First-principles data

Q: What does MGGAC give for the (001) surface of BaTeSe2 (space group C2/c) (3.6 Å film)?
A: The computed smallest direct gap is 1.914 eV.

Q: What does r2SCAN+rVV10+SOC give for a monoclinic CuNiZr2(001) slab (space group P2_1/m, No. 11) (11.9 Å thick)?
A: The work function is 3.09 eV.

Q: What does DFT (r2SCAN) give for a calcium atom occupying an yttrium lattice site in monoclinic VYOSe2 (space group C2/m, No. 12) (substituted fraction x = 1/6)?
A: The density of states within about 0.4 eV of the Fermi level is 0.361 states/eV per atom, the spin polarisation near the Fermi level is 87.12 %, the net spin moment of the cell is 11.42 μB and the largest spin moment on one atom is 1.879 μB.

Q: What does DFT (PBEsol) give for a silver atom occupying a copper lattice site in tetragonal Cu4Nb5Si4 (space group I4/m, No. 87) (substituted fraction x = 1/12)?
A: The density of states within about 0.4 eV of the Fermi level is 0.344 states/eV per atom.

Task: estimate the DFT (LDA) result for a trigonal Pd2Pt7(0001) slab (space group P-31m, No. 162) (20.3 Å thick) (remark: doubtful: it includes the strain energy of another functional's geometry).
Answer: surface energy 1.97 J/m²

Task: estimate the DFT (LDA) result for a neutral aluminum-site vacancy (site 5 of 6) in rhombohedral Al6GaN3P4 (space group R3m, No. 160) (supercell of 42 atoms).
Answer: computed gap between filled and empty levels 0.000 eV

Q: What does M05-2X give for orthorhombic MnUO4 (space group Imma, No. 74)?
A: The computed gap between filled and empty levels is 4.983 eV and the largest spin moment on one atom is 4.524 μB.

Task: estimate the PBEsol+DMFT result for a bismuth atom occupying a manganese lattice site in trigonal MnCa2O3 (space group P-3m1, No. 164) (substituted fraction x = 1/4).
Answer: largest lasting moment of a d shell in the paramagnet 4.865 μB and largest instantaneous moment of a d shell 4.879 μB

Task: estimate the DFT (PBEsol) result for tetragonal MoCo5Si4 (space group P4/mmm, No. 123).
Answer: volume 10.8 Å³ per atom

Task: estimate the DFT (r2SCAN) result for an orthorhombic AuLa2(001) slab (space group Pnma, No. 62) (14.1 Å thick).
Answer: density of states within about 0.2 eV of the Fermi level 1.034 states/eV per atom

Q: What does hybrid DFT (HSE06) give for a tetragonal Sc4SiTe3(100) slab (space group I4/mmm, No. 139) (11.4 Å thick)?
A: The work function is 3.31 eV.

Task: estimate the DFT (LDA) result for triclinic PdIrCa3Sr2 (space group P-1, No. 2).
Answer: computed band gap 0.00 eV

Task: estimate the r2SCAN+rVV10 result for a rhodium atom occupying a tungsten lattice site in hexagonal tungsten disilicide (space group P6_222, No. 180) (substituted fraction x = 1/9).
Answer: computed gap between filled and empty levels 0.000 eV

Task: estimate the r2SCAN+SOC result for the (110) surface of Fr2Pd3Te4 (space group Fmmm) (8.9 Å film) (remark: doubtful: it includes the strain energy of another functional's geometry).
Answer: surface energy 0.56 J/m²

Task: estimate the HSE12 result for an orthorhombic Al3MoTi2(100) slab (space group Cmmm, No. 65) (6.1 Å thick).
Answer: computed band gap 0.00 eV

Q: What does BEEF-vdW give for a hexagonal SnNiSc(10-10) slab (space group P-62m, No. 189) (12.3 Å thick)?
A: The density of states within about 0.2 eV of the Fermi level is 0.653 states/eV per atom.